DFT results

We ran hybrid DFT (HSE06) on CsCoO2 (I-42d) and found that its theoretical minimum vertical gap between the valence and conduction bands is 2.89 eV and its ρ is 5.15 g/cc. When TiTa2C2 (R-3m) is calculated with r2SCAN+rVV10, the E_f is -0.88 eV atom⁻¹. When ZrTiB4 (Pbam) is calculated with DFT (r2SCAN), the total magnetic moment per atom is 0.00 μ_B/atom. Experimentally, TiCl3 (phase not stated) has a formation enthalpy of -172 kcal/mol (298 K). When TiCl3 (P-1) is calculated with r2SCAN+rVV10, the E_f is -1.88 eV atom⁻¹. When antiperovskite Ca3AuN is calculated with r2SCAN+rVV10, the total magnetic moment per atom is 0.00 μ_B/atom. Experiment gives InSe (R3m) a band gap of 1.29 eV (γ). We ran DD-r2SCANH with spin-orbit coupling on gamma-InSe (R3m) and found that its theoretical energy band gap is 1.54 eV. When SrCoRh2Pd2 (Cmmm) is calculated with DFT (r2SCAN), the total magnetic moment per atom is 0.60 μ_B/atom. We ran r2SCAN+rVV10 on RbFe2Cl2F5 (Cmcm) and found that its bulk modulus B0 is 31 GPa. We ran a study of an altermagnet's splitting in HSE06 (with r2SCAN's k-mesh correction) on RbRu2O5F (I4_1md) (remark: from a coarse k-mesh) and found that its mean AM spin splitting at the HSE06 level is 0.061 eV. When TaV6Ge6 (P6/mmm) is calculated with DFT (r2SCAN), the total magnetic moment per atom is 0.00 μ_B/atom. When LiCuS (Pnma) is calculated with r2SCANh, the E_f is -0.90 eV atom⁻¹. We ran DFT (r2SCAN) on Mn3Ge2 (C2/m) and found that its E_f is 0.02 eV atom⁻¹. We ran DFT (r2SCAN) on Na2AuH3 (R-3m) and found that its E_f is -0.25 eV atom⁻¹. We ran DFT (LDA) on tetragonal spinel CoV2O4 and found that its TDDFT reflectance at 58.4 nm is 9.6 %, its TDDFT reflectance at 30.4 nm is 1.1 %, its TD-DFT optical penetration depth δp at λ = 58.4 nm is 7.9 nm and its TD-DFT optical penetration depth δp at λ = 30.4 nm is 12.7 nm. When Li2YInO4 (I-4m2) is calculated with DFT (r2SCAN), the ρ is 5.00 g/cc, the E_compound − E_competing phases is 37 meV/atom and the cohesive energy of the solid is 5.15 eV atom⁻¹. We ran r2SCANh on LaGaN2 (I-42d) and found that its volume is 14.4 Å³/atom. When Eu2HIF2 (P-3m1) is calculated with DFT (r2SCAN), the volume is 20.0 Å³/atom. When WTeO6 (R32) is calculated with hybrid DFT (HSE06), the theoretical energy band gap is 3.30 eV. We ran r2SCAN+U+rVV10 on WTcCl6 (C2) and found that its volume is 23.1 Å³/atom. We ran DFT (r2SCAN) on Mn4OF6 (P4_2/nmc) and found that its E_f is -2.70 eV atom⁻¹. We ran DFT (r2SCAN) on Na3Pu2F12 (P1) (remark: the magnetic order is undecided) and found that its largest atom-resolved magnetic moment is 3.48 Bohr magnetons, its magnetization is 0.37 T and its energy gain of the FM state over the most stable alternative spin configuration is 0.0 meV per magnetic atom. We ran DFT (r2SCAN) on Na4PdAuH4 (P4/mmm) and found that its E_f is -0.28 eV atom⁻¹. When Rb2FeCrBr6 (Cc) is calculated with r2SCAN+U+rVV10, the ρ is 4.23 g/cc and the E_compound − E_competing phases is 14 meV/atom. We ran DFT (r2SCAN) on MgTi2Cu2P4 (P-3m1) and found that its rigidity modulus is 66 GPa and its modulus of elasticity in tension is 167 GPa. When Lu3Ru9Ge2B4 (P6/mmm) is calculated with DFT (r2SCAN), the volume is 14.1 Å³/atom. We ran DFT (PBE) on Cs5Tl4I9 (I4/mmm) and found that its ρ is 2.88 g/cc, its E_compound − E_competing phases is 59 meV/atom and its cohesive energy of the solid is 2.42 eV atom⁻¹. When CdAs (P4_2/mnm) is calculated with r2SCAN+rVV10, the bulk modulus B0 is 56 GPa. When Cr2RhS4 (Fd-3m) is calculated with DFT (r2SCAN), the ρ is 4.53 g/cc, the E_compound − E_competing phases is 131 meV/atom, the cohesive energy of the solid is 4.24 eV atom⁻¹ and the D(EF) is 0.34 per eV per atom. We ran r2SCAN+rVV10 on Cs4SrCdSe4 (I222) and found that its E_f is -1.43 eV atom⁻¹. We ran r2SCAN+U on VPO4·H2O (C2/c) and found that its maximum spin polarization of the current over all directions is 0.0 %, its maximum altermagnetic splitting ΔE_max is 0.00 eV, its average altermagnetic spin splitting is 0.000 eV and its energy gain of the most stable altermagnetic configuration over the lowest non-altermagnetic one is -2.9 meV per magnetic atom. When RuIr2B2 (R3m) (treated as non-magnetic) is calculated with DFT (r2SCAN), the rigidity modulus is 99 GPa and the modulus of elasticity in tension is 268 GPa. We ran DFT (PBE) on CsNaSe (P4/nmm) and found that its theoretical energy band gap is 2.04 eV.